- a shorted capacitor of wurtzite Al0.67Sc0.33N (0001) between Ti-ended TiC(111) electrodes, 8 cation planes thick, ordered alloy with zigzag chains of the rarer cation, rock-salt TiC strained to fit the film, abrupt single-domain model, planes counted from the interface that the polarization points away from: r2SCAN+rVV10 (remark: not checked against measurements; the electrode is strained by up to 7.1%) out-of-plane polar cation-anion offset in cation plane 7 0.47 Å, out-of-plane polar cation-anion offset in cation plane 8 0.42 Å
- HfI4 adsorbed on TiN(111), with a full layer of NH in the places of the next N, coverage 1.08 per nm², intact: r2SCAN+rVV10 (remark: not checked against measurements; an idealized termination) adsorption energy (negative if bound) -1.91 eV
- Ir [Fm$\bar{3}$m], La on a lattice site (LaIr): RPBE + defect scattering theory residual resistivity in the dilute limit 4.49 μΩ cm per at.%
- InGaZnO$_{4}$ in a low-density amorphous state at 5.24 g/cm³, Ga atom (neighbours O at 1.88, 1.92, 1.94, 1.95 and 1.96 Å; nearest metal Zn at 2.80 Å), non-defective cell, melt-quench realization 2: LAK ΔSCF on r2SCAN geometries (remark: not checked against measurements; a learned potential made the glass) core-level Ga 2p binding-energy shift (relative to its element's mean in the defect-free film) -0.53 eV
- an isolated pair of neutral Rh and Hf atoms, lowest electronic state found, classical scattering by the repulsive part of the potential, by centre-of-mass energy: scalar-relativistic r2SCAN (remark: not checked against measurements) momentum-transfer cross section (at 100 eV) 4.65 Å², momentum-transfer cross section (at 300 eV) 3.18 Å², momentum-transfer cross section (at 1000 eV) 1.91 Å², momentum-transfer cross section (at 3000 eV) 1.08 Å²
- SiOCH model surface of methylated a-SiO$_{2}$ (2.8 Si-CH$_{3}$/nm², 1.4 OH/nm²), reaction O-H* + Ru(chd)(CO)3 → O-Ru(CO)3(chd·H)* (Ru(chd)(CO)3 = tricarbonyl(1,3-cyclohexadiene)ruthenium), cell footprint 1.45 nm²: rev-vdW-DF2//r2SCAN+rVV10 (remark: r2SCAN+rVV10 missed its lab check on barriers; one patch of a glass that a learned potential made; the slab may have a lower form) activation barrier (from the adsorbed state) 1.26 eV, transition-state energy (relative to the separated reactants) 0.66 eV
- gaseous GaH(OEt), name: ethoxohydridogallium: ωB97X-D3(BJ) Hirshfeld charge on the Ga atom 0.36 e, Hirshfeld charge on the lone H on the central Ga -0.10 e, Hirshfeld charge on the ethoxo ligand -0.26 e, Hirshfeld spin population on the Ga atom 0.71, Hirshfeld spin population on the lone H on the central Ga 0.16, Hirshfeld spin population on the ethoxo ligand 0.13
- elementary step cyclo[CCHCHCHCHCH]* + O* -> cyclo[CCCHCHCHCH]* + OH* on the Ru(10$\bar{1}$1) surface: r2SCAN+rVV10//rev-vdW-DF2 (remark: the same calculation in rev-vdW-DF2 missed its lab check) activation barrier from the separately adsorbed reactants 1.62 eV
- an extra Cu atom in hydrogenated amorphous silicon carbonitride (SiCN:H) with 21% H, mean over cells' lowest sites: r2SCAN+rVV10 on r2SCAN geometries (remark: not checked against measurements; the glass is a bond-switching model; the guest binds to a flaw of the glass in some cells; an electronic state is unsure; inside a band) transition level above valence band (+2/+1) -0.50 eV
- H_i in a-In-Ga-Zn-O (In:Ga:Zn = 1:3:6), number of atoms: 154, sample index: 6: HSE06 + transition-state theory with r2SCAN prefactors (remark: a learned potential made the glass; the activation energy is too high, to judge by measurements) log10 of the defect's diffusivity in cm²/s (at 100 °C, Fermi level at the conduction band minimum, with trapping at charge -1) -14.1, log10 of the defect's diffusivity in cm²/s (at 200 °C, Fermi level at the conduction band minimum, with trapping at charge -1) -11.4, log10 of the defect's diffusivity in cm²/s (at 300 °C, Fermi level at the conduction band minimum, with trapping at charge -1) -9.7, log10 of the defect's diffusivity in cm²/s (at 400 °C, Fermi level at the conduction band minimum, with trapping at charge -1) -8.5
- adatom of aluminum on the C15 Al$_{2}$Lu(100) surface that ends in a plane of lutetium, ideal surface with the energetically preferred termination: RPBE (remark: the same calculation in r2SCAN missed its lab check on pure metals' adatoms; this ideal face wouldn't be stable in equilibrium) migration barrier (along the slower of two perpendicular surface axes) 0.90 eV, migration barrier (along the faster of two perpendicular surface axes) 0.80 eV
- metathesis reaction MoCl$_{5}$ + SiH(CH$_{3}$)$_{3}$ → MoHCl$_{4}$ + SiCl(CH$_{3}$)$_{3}$ in the gas phase: transition-state theory with Eckart tunneling on ωB97M-V//ωB97X-D3(BJ) (remark: not checked against measurements) log10 of the rate constant in cm³ molecule⁻¹ s⁻¹ (100 °C, high-pressure limit) -17.2, log10 of the rate constant in cm³ molecule⁻¹ s⁻¹ (200 °C, high-pressure limit) -16.8, log10 of the rate constant in cm³ molecule⁻¹ s⁻¹ (300 °C, high-pressure limit) -16.4, log10 of the rate constant in cm³ molecule⁻¹ s⁻¹ (400 °C, high-pressure limit) -16.2